First-principles data

[transition-state theory on optB88-vdW//r2SCAN+rVV10] clean C54-TiSi2(001) surface, reaction BuSH → SBu* + H* (by S-H scission; BuSH = butanethiol), supercell area 1.57 nm², p_gas = 10 Pa (remark: r2SCAN+rVV10 missed its lab check on sticking probabilities; the slab has a lower form): Arrhenius activation energy E_a with the adsorbed state as initial state, T = 250 °C = 0.22 eV, base-10 logarithm of the unimolecular rate constant from the adsorbed state in s⁻¹ at 250 °C = 10.8, log k_b (base 10, backward reaction, s⁻¹) at 250 °C = 4.3, log10 of the probability of reaction per gas-surface collision at 250 °C = 0.0
[transition-state theory on rev-vdW-DF2//r2SCAN+rVV10] a-Si3N4 surface at coverages of 4.3 nm⁻² for F and 4.3 nm⁻² for NH, reaction RuO4 → RuO3* + O* (with further changes of bonds, opening one of the surface's Si-N bonds), supercell area 1.16 nm², p_gas = 10 Pa (remark: this method missed its lab check on sticking probabilities; a higher saddle may lie on the way; an unconfirmed saddle; an upper limit; its edge-sharing tetrahedra may be unusually reactive; one patch of a glass that a learned potential made; the slab has a lower form; with estimated vibrations): Arrhenius activation energy E_a with the adsorbed state as initial state, T = 250 °C = 1.00 eV, base-10 logarithm of the unimolecular rate constant from the adsorbed state in s⁻¹ at 250 °C = 1.5, log k_b (base 10, backward reaction, s⁻¹) at 250 °C = -1.8, log10 of the probability of reaction per gas-surface collision at 250 °C = -10.2
[transition-state theory on r2SCAN+rVV10] clean (0001) surface of ruthenium, reaction Ru(tmm)(CO)3 → C7H5O3Ru* + H* (by C-H scission; Ru(tmm)(CO)3 = tricarbonyl(trimethylenemethane)ruthenium) at a full inhibitor layer of butylamine (bound by BuNH2 → C4H10N* + ½ H2; 2.5 per nm²), supercell area 1.57 nm², p_gas = 10 Pa (remark: not checked against measurements; the inhibitors move aside, over an unknown barrier; with estimated vibrations): Arrhenius activation energy E_a with the adsorbed state as initial state, T = 250 °C = 0.19 eV, log10(ν / s⁻¹) of the reaction out of the adsorbed state at 250 °C = 12.5, base-10 logarithm of the unimolecular rate constant from the adsorbed state in s⁻¹ at 250 °C = 10.6, log k_b (base 10, backward reaction, s⁻¹) at 250 °C = 8.7, log10 of the probability of reaction per gas-surface collision at 250 °C = -1.9
[transition-state theory on r2SCAN+rVV10] amorphous SiO2 with 4.1 OH per nm², reaction O-H* + APTES → O-Si(OEt)2(C3H8N)* + EtOH (APTES = (3-aminopropyl)triethoxysilane), 1.45 nm² cell, gas at 10 Pa (remark: this method missed its lab check on sticking probabilities; a lower path may exist; one patch of a glass that a learned potential made; the slab has a lower form; with estimated vibrations): Arrhenius activation energy E_a with the adsorbed state as initial state, T = 250 °C = 1.17 eV, log10(ν / s⁻¹) of the reaction out of the adsorbed state at 250 °C = 12.9, base-10 logarithm of the unimolecular rate constant from the adsorbed state in s⁻¹ at 250 °C = 1.6, log k_b (base 10, backward reaction, s⁻¹) at 250 °C = 6.4, log10 of the probability of reaction per gas-surface collision at 250 °C = -4.1
[transition-state theory on r2SCAN+rVV10] amorphous MoO3 with 4.1 OH/nm² (model of the native oxide on Mo), reaction [C4H9O3P]H* + MoO2Cl2 → [C4H9O3P]MoO2Cl* + HCl at a full inhibitor layer of butylphosphonic acid (bound by BuPO3H2 + OH* → PC4H10O3* + H2O; 3.4 per nm²), supercell area 1.46 nm², p_gas = 10 Pa (remark: not checked against measurements; from a constrained structure, not a true saddle; one patch of a glass that a learned potential made; with estimated vibrations): Arrhenius activation energy E_a with the adsorbed state as initial state, T = 400 °C = 0.55 eV, log10(ν / s⁻¹) of the reaction out of the adsorbed state at 400 °C = 13.2, base-10 logarithm of the unimolecular rate constant from the adsorbed state in s⁻¹ at 400 °C = 9.1, log10 of the probability of reaction per gas-surface collision at 400 °C = -4.0
[transition-state theory on optB88-vdW//r2SCAN+rVV10] (111)-oriented TiN terminated by a full monolayer of fluorine instead of the next plane of nitrogen, reaction Ru(tmm)(CO)3 → Ru(tmm)(CO)2* + CO (Ru(tmm)(CO)3 = tricarbonyl(trimethylenemethane)ruthenium), supercell area 0.93 nm², p_gas = 10 Pa (remark: r2SCAN+rVV10 missed its lab check on sticking probabilities; a higher saddle may lie on the way): Arrhenius activation energy E_a with the adsorbed state as initial state, T = 250 °C = 1.75 eV, base-10 logarithm of the unimolecular rate constant from the adsorbed state in s⁻¹ at 250 °C = -2.7, log10 of the probability of reaction per gas-surface collision at 250 °C = -15.9
[transition-state theory on rev-vdW-DF2//r2SCAN+rVV10] amorphous InGaZnO4 with 6.9 OH per 100 Å² of surface, reaction O-H* + Hf(NMe2)4 → O-Hf(NMe2)3* + HNMe2 (Hf(NMe2)4 = tetrakis(dimethylamido)hafnium) at a full inhibitor layer of butanethiol (bound by BuSH + OH* → C4H9S* + H2O; 5.2 per nm²), less one molecule per cell,, supercell area 1.16 nm², p_gas = 10 Pa (remark: not checked against measurements; a surface atom is drawn up, over an unknown barrier; an unconfirmed saddle; one patch of a glass that a learned potential made; the slab has a lower form; with estimated vibrations): Arrhenius activation energy E_a with the adsorbed state as initial state, T = 250 °C = 1.43 eV, base-10 logarithm of the unimolecular rate constant from the adsorbed state in s⁻¹ at 250 °C = -3.9, log k_b (base 10, backward reaction, s⁻¹) at 250 °C = 8.5, log10 of the probability of reaction per gas-surface collision at 250 °C = -19.3
[transition-state theory on rev-vdW-DF2//r2SCAN+rVV10] amorphous TiO2 with 4.1 OH per 100 Å² of surface, reaction O-H* + TiCl4 → O-TiCl3* + HCl at a full inhibitor layer of acetic acid (bound by AcOH + OH* → C2H3O2* + H2O; 4.1 per nm²), less one molecule per cell,, supercell area 1.46 nm², p_gas = 10 Pa (remark: not checked against measurements; one patch of a glass that a learned potential made; with estimated vibrations): Arrhenius activation energy E_a with the adsorbed state as initial state, T = 250 °C = 0.31 eV, base-10 logarithm of the unimolecular rate constant from the adsorbed state in s⁻¹ at 250 °C = 10.1, log k_b (base 10, backward reaction, s⁻¹) at 250 °C = 9.2, log10 of the probability of reaction per gas-surface collision at 250 °C = -1.1
[transition-state theory on r2SCAN+rVV10] bare amorphous Al2O3, reaction MoOCl4 → MoOCl3* + Cl*, 1.11 nm² cell, gas at 10 Pa (remark: this method missed its lab check on sticking probabilities; one patch of a glass that a learned potential made; the adsorbed molecule has a nearly broken bond): Arrhenius activation energy E_a with the adsorbed state as initial state, T = 250 °C = 0.95 eV, log10(ν / s⁻¹) of the reaction out of the adsorbed state at 250 °C = 12.9, base-10 logarithm of the unimolecular rate constant from the adsorbed state in s⁻¹ at 250 °C = 3.8
[transition-state theory on HSE06-D3(BJ)//r2SCAN+rVV10] amorphous Ta2O5 with 4.7 OH per 100 Å² of surface, reaction OH* + aniline → NHPh* + H2O, supercell area 1.27 nm², p_gas = 10 Pa (remark: r2SCAN+rVV10 missed its lab check on sticking probabilities; one patch of a glass that a learned potential made; the slab has a lower form): Arrhenius activation energy E_a with the adsorbed state as initial state, T = 250 °C = 1.33 eV, base-10 logarithm of the unimolecular rate constant from the adsorbed state in s⁻¹ at 250 °C = -0.2, log k_b (base 10, backward reaction, s⁻¹) at 250 °C = 10.3, log10 of the probability of reaction per gas-surface collision at 250 °C = -3.9
[transition-state theory on r2SCAN+rVV10] amorphous HfO2 with 6.7 OH per 100 Å² of surface, reaction O-H* + TiCl4 → O-TiCl3* + HCl, supercell area 1.19 nm², p_gas = 10 Pa (remark: this method missed its lab check on sticking probabilities; includes a surface proton's move; one patch of a glass that a learned potential made; the adsorbed molecule has a nearly broken bond): Arrhenius activation energy E_a with the adsorbed state as initial state, T = 250 °C = 0.75 eV, log10(ν / s⁻¹) of the reaction out of the adsorbed state at 250 °C = 12.8, base-10 logarithm of the unimolecular rate constant from the adsorbed state in s⁻¹ at 250 °C = 5.6
[transition-state theory on r2SCAN+rVV10] clean (111) surface of copper, reaction Ru(tmm)(CO)3 → Ru(tmm)(CO)2* + CO* (Ru(tmm)(CO)3 = tricarbonyl(trimethylenemethane)ruthenium) at a full inhibitor layer of iodoethane (bound by EtI → C2H5* + I*; 2.7 per nm²), supercell area 1.48 nm², p_gas = 10 Pa (remark: not checked against measurements; from a constrained structure, not a true saddle; with estimated vibrations): Arrhenius activation energy E_a with the adsorbed state as initial state, T = 250 °C = 1.22 eV, log10(ν / s⁻¹) of the reaction out of the adsorbed state at 250 °C = 13.0, base-10 logarithm of the unimolecular rate constant from the adsorbed state in s⁻¹ at 250 °C = 1.3, log k_b (base 10, backward reaction, s⁻¹) at 250 °C = 4.7, log10 of the site-normalized forward reaction rate in s⁻¹ at 250 °C, treating the reaction as irreversible = -8.7